First-principles data

Compound & Symmetry & Method & Offset of the lowest direct bandgap above the fundamental bandgap (HSE06 hybrid functional with spin–orbit interaction) [eV] & HSE06 energy gap without minus with spin-orbit interaction [eV] \\
\hline
ReTeSe & F-43m & HSE06 with spin-orbit coupling & 0.42 & 0.23 \\
AgPbF3 & #62 & HSE06 with spin-orbit coupling & 0.00 & 0.18 \\
MgCd2As2 & P-3m1 & HSE06 with spin-orbit coupling & 0.03 & 0.04 \\
Pb2CdS3 & #164 & HSE06 with spin-orbit coupling & 0.00 & 0.33 \\